Simulation summary

Compound  Symmetry  System  Theory  Remark  Result
theta-alumina  -  magnesium-magnesium pair (MgAl–MgAl), charge 0, spin 1, on the Al site with 6 O at a mean 1.93 Å and the Al site with 6 O at a mean 1.93 Å, about Ci symmetry, nucleus: O with 2 Al at 1.75 to 1.92 Å and 2 Mg at 2.01 to 2.06 Å, 2.83 Å from the atom with the most spin, mean of 2 alike  HSE06  -  a_iso(¹⁷O) -1.58 MHz; uniaxial hyperfine constant b of the oxygen-17 nucleus (A∥ = a + 2b) -2.81 MHz; ¹⁷O quadrupole coupling constant -1.95 MHz; asymmetry parameter η 0.42; net spin within the atom's Voronoi cell 0.030 electrons; local s-channel spin population (PAW-sphere projection) 0.001 electrons
alpha-quartz silica  -  sulfur-aluminum pair (SO–AlSi), charge 0, spin 1/2, about C1 symmetry, nucleus: O with 2 Si at 1.59 to 1.62 Å, 3.02 Å from the atom with the most spin  PBEsol on HSE06 geometries  -  a_iso(¹⁷O) -1.42 MHz; uniaxial hyperfine constant b of the oxygen-17 nucleus (A∥ = a + 2b) -6.03 MHz; ¹⁷O quadrupole coupling constant -4.98 MHz; net spin within the atom's Voronoi cell 0.036 electrons
monoclinic hafnium oxide  -  zirconium-carbon pair (ZrHf–CO), charge +3, spin 1/2, on the O site with 3 Hf at a mean 2.08 Å, about C1 symmetry, nucleus: O with 1 C at 1.40 Å and 3 Hf at 2.19 to 2.60 Å, 1.4 Å from the atom with the most spin  DD-PBE0 on HSE06 geometries  -  a_iso(¹⁷O) -10.0 MHz; uniaxial hyperfine constant b of the oxygen-17 nucleus (A∥ = a + 2b) -15.6 MHz; ¹⁷O quadrupole coupling constant -7.95 MHz; net spin within the atom's Voronoi cell 0.096 electrons
HfSiO4  I41/amd  Ti on Hf's site next to Y on Hf's site, charge 0, spin 1/2, about C1 symmetry, nucleus: O with 1 Si at 1.62 Å and 2 Hf at 2.20 to 2.26 Å, 4.53 Å from the atom with the most spin  PBEsol on HSE06 geometries  -  a_iso(¹⁷O) -1.21 MHz; uniaxial hyperfine constant b of the oxygen-17 nucleus (A∥ = a + 2b) -5.37 MHz; ¹⁷O quadrupole coupling constant 3.34 MHz; net spin within the atom's Voronoi cell 0.032 electrons
HfZrO4  Pc  Ti on Hf's site next to Y on Zr's site, polar orthorhombic phase, Hf and Zr in alternate (001) planes, charge 0, spin 1/2, about C1 symmetry, nucleus: O with 2 Hf at 2.02 to 2.19 Å and 1 Zr at 2.16 Å, 4.96 Å from the atom with the most spin  HSE06  a lower, rearranged state exists  a_iso(¹⁷O) -4.21 MHz; uniaxial hyperfine constant b of the oxygen-17 nucleus (A∥ = a + 2b) -3.99 MHz; ¹⁷O quadrupole coupling constant 1.77 MHz; asymmetry parameter η 0.42; net spin within the atom's Voronoi cell 0.022 electrons; local s-channel spin population (PAW-sphere projection) 0.001 electrons
β-gallium oxide  -  rhodium dopant on a gallium site (RhGa), charge +2, spin 1, on the Ga site with 6 O at a mean 2.00 Å, about Cs symmetry, nucleus: O with 1 Rh at 1.91 Å and 2 Ga at 1.91 Å, 1.91 Å from the atom with the most spin  r2SCAN on HSE06 geometries  in a test radical the isotropic part was over 25% off the all-electron value  a_iso(¹⁷O) -15.9 MHz; uniaxial hyperfine constant b of the oxygen-17 nucleus (A∥ = a + 2b) -13.3 MHz
monoclinic zirconia  P21/c  tantalum-chlorine pair (TaZr–ClO), charge -1, spin 1/2, on the O site with 3 Zr at a mean 2.09 Å, about C1 symmetry, nucleus: O with 3 Zr at 2.12 to 2.18 Å and 1 Ta at 2.19 Å, 2.19 Å from the atom with the most spin  HSE06  this charge is never the stable one  a_iso(¹⁷O) -2.05 MHz; uniaxial hyperfine constant b of the oxygen-17 nucleus (A∥ = a + 2b) -5.66 MHz; ¹⁷O quadrupole coupling constant -0.74 MHz; asymmetry parameter η 0.54; net spin within the atom's Voronoi cell 0.054 electrons; PAW-sphere p spin population of the atom 0.017 electrons
MgO  Fm-3m  F on O's site next to N on O's site, charge +1, spin 1/2, about C2 symmetry, nucleus: O with 6 Mg at 2.08 to 2.15 Å, 2.92 Å from the atom with the most spin, mean of 2 alike  DD-PBE0 on HSE06 geometries  -  a_iso(¹⁷O) -8.47 MHz; uniaxial hyperfine constant b of the oxygen-17 nucleus (A∥ = a + 2b) -4.96 MHz; ¹⁷O quadrupole coupling constant -0.34 MHz; net spin within the atom's Voronoi cell 0.027 electrons
cubic yttrium oxide  -  oxygen-germanium pair (O_i–Ge_Y), charge 0, spin 1/2, on the Y site with 6 O at a mean 2.28 Å, about C1 symmetry, nucleus: O with 4 Y at 2.23 to 2.42 Å and 1 O at 2.53 Å, 2.53 Å from the atom with the most spin  PBEsol on HSE06 geometries  this charge is never the stable one  a_iso(¹⁷O) -14.4 MHz; uniaxial hyperfine constant b of the oxygen-17 nucleus (A∥ = a + 2b) -13.0 MHz; ¹⁷O quadrupole coupling constant -0.92 MHz; net spin within the atom's Voronoi cell 0.081 electrons
tetragonal strontium titanate  -  mercury dopant on a titanium site (HgTi), charge -1, spin 1/2, about C1 symmetry, nucleus: O with 1 Ti at 1.87 Å, 1 Hg at 2.12 Å and 3 Sr at 2.54 to 3.04 Å, 2.12 Å from the atom with the most spin, mean of 2 alike  r2SCAN on HSE06 geometries  this charge is never the stable one; some of the distortion may be the host's own; in a test radical the isotropic part was over 25% off the all-electron value  a_iso(¹⁷O) -57.2 MHz; uniaxial hyperfine constant b of the oxygen-17 nucleus (A∥ = a + 2b) -23.1 MHz
rutile germanium dioxide  P42/mnm  chromium dopant on a germanium site (CrGe), charge +1, spin 1/2, about D2h symmetry, nucleus: O with 1 Cr at 1.84 Å and 2 Ge at 1.90 to 1.96 Å, 1.84 Å from the atom with the most spin, mean of 4 alike  PBEsol on HSE06 geometries  -  a_iso(¹⁷O) 3.83 MHz; uniaxial hyperfine constant b of the oxygen-17 nucleus (A∥ = a + 2b) 6.15 MHz; ¹⁷O quadrupole coupling constant 3.46 MHz; net spin within the atom's Voronoi cell -0.021 electrons